r2SCAN run on Sc₉Bi₃C₂N [P3̄m1, no. 164] finished: electronic DOS in a window of about ±0.4 eV centered on the Fermi energy = 0.707 states/eV per atom, E_mix (ref. Sc₃BiN and Sc₃BiC, both Pm3̄m) = -0.928 meV atom⁻¹